DFT results

formula, theory, lowest zone-centre optic mode frequency (negative when imaginary) [1/cm]
hexagonal diamond Sn, PBE, 29.83